Simulation summary

HSEsol gives In on Hf's site next to a vacancy of O in monoclinic HfO2 in P21/c (in its lowest form at each charge) (remark: not checked against measurements) a transition level above valence band (+2/+1) of 0.18 eV, a pressure coefficient of the transition level's height above the valence band (+2/+1) of -1 meV/GPa and a pressure coefficient of the transition level's depth below the conduction band (+2/+1) of 13 meV/GPa.